At the r²SCAN + SOC level, cesium potassium manganese chloride (Cs₃KMn₂Cl₈) [P3̄m1, No. 164] shows a m_orb(Mn) for M ∥ c of 0.004 μB and an orbital magnetic moment of manganese with spins along the a axis of 0.005 μB.

According to r²SCAN+rVV10, silver mercury neptunium chloride (AgHgNpCl₆) [P312, No. 149] has a theoretical Eg^SOC of 0.23 eV.